Calculated properties

crystal & symmetry & theory & result & observed \\
\hline
TaN (tantalum nitride) & P6$_{3}$/mmc, #194 & PET-OMat-S (machine-learned potential) & G$_{Hill}$ 184.0 GPa; E$_{Hill}$ 465.1 GPa; ΔE (vs. P$\bar{6}$2m phase) 231.1 meV/atom; Poisson's ratio (Voigt–Reuss–Hill average) 0.264; aggregate compressional wave velocity V$_{P}$ 6.218 km s⁻¹; isotropic aggregate V$_{S}$ 3.523 km s⁻¹ & TaN (hcp): Young's modulus = 575.6 GPa \\
InAsO4 & Cmcm & SevenNet-0 (machine-learned potential) & G$_{Hill}$ 35.05 GPa; E$_{Hill}$ 89.45 GPa; Poisson's ratio (Voigt–Reuss–Hill average) 0.276; aggregate compressional wave velocity V$_{P}$ 4.716 km s⁻¹; isotropic aggregate V$_{S}$ 2.623 km s⁻¹; θ$_{D}$^el 362.7 K & - \\
Li4TiS3O & Cmc21 & SevenNet-l3i5 (machine-learned potential) & G$_{Hill}$ 15.85 GPa; E$_{Hill}$ 41.75 GPa; Poisson's ratio (Voigt–Reuss–Hill average) 0.317; aggregate compressional wave velocity V$_{P}$ 5.378 km s⁻¹; isotropic aggregate V$_{S}$ 2.783 km s⁻¹; θ$_{D}$^el 361.2 K & - \\
TaNb$_{3}$P$_{4}$ & C2, #5 & DFT (PBEsol) & G$_{Hill}$ 119.3 GPa; E$_{Hill}$ 300.3 GPa; Poisson's ratio (Voigt–Reuss–Hill average) 0.259; aggregate compressional wave velocity V$_{P}$ 6.851 km s⁻¹; isotropic aggregate V$_{S}$ 3.909 km s⁻¹; θ$_{D}$^el 518.5 K & - \\